Simulation summary

Within r2SCAN, hafnium tin oxide (HfSnO4) [Cmmm] ((100)-plane biaxial strain: -1.5%) (remark: doubtful: two programs disagree under PBEsol) is found to have a largest O–ligand distance in the first coordination shell of 2.072 angstrom.